We ran r2SCAN+SOC on the (100) facet of Y2Sb in P4/nmm (4.4 Å slab) (remark: doubtful) and found that its density of states within about 0.2 eV of the Fermi energy is 1.169 states/eV per atom.
When YbPt3 in Pm-3m is calculated with HSE12s, the theoretical bandgap energy is 0.00 eV.
We ran vdW-DF-C09 on a neutral P antisite on the Cu site (PCu) in LaCu4AsP2 in P4/nmm (32-atom supercell, elemental reference states) (remark: doubtful: it includes the strain energy of another functional's geometry) and found that its formation energy E_f is 1.88 eV.
When In replacing Sn (InSn) in Zr3Sn in Pm-3m (on 1 of 8 sublattice sites) is calculated with MACE-MPA-0 (machine-learned potential), the ΔE_sub is 0.58 eV.
We ran LDA on the (001) facet of ZrTaO4 in P2_1/c (7.9 Å slab) and found that its density of states within about 0.2 eV of the Fermi energy is 0.563 states/eV per atom.
We ran GGA-PBEsol on Hf2Sn2Ge4SO15 in Cm (dopants close together) and found that its cell parameter a is 9.433 angstrom, its lattice parameter b is 12.56 angstrom, its cell length c is 10.39 angstrom and its shortest S–S distance is 2.889 angstrom.
We ran HSE06 on the (010) facet of Cs2SnHg2Te4 in C2/m (9.4 Å slab) and found that its ⟨d_NN⟩ is 2.990 angstrom, its slab thickness between the outermost nuclei is 7.870 angstrom and its minimum interatomic distance is 2.627 angstrom.
When the (110) facet of Ba2Se3 in I4_1md (12.8 Å slab) is calculated with r²SCAN, the γ_surf is 0.39 J/m2.
When AlBi2Se4 in Pbam is calculated with MACE-MPA-0 (machine-learned potential), the θ_D^el is 164.1 K.
When CaV2Ga4 in I4/mmm is calculated with r2SCAN+SOC, the theoretical bandgap energy is 0.00 eV.
We ran r²SCAN on the (100) facet of Pt2CuZn in I4/mmm (4.0 Å slab) and found that its workfunction is 5.20 eV.
We ran SG4 on Ta2Mo2S7Te in P3m1 and found that its density of states within about 0.4 eV of the Fermi energy is 0.399 states/eV per atom.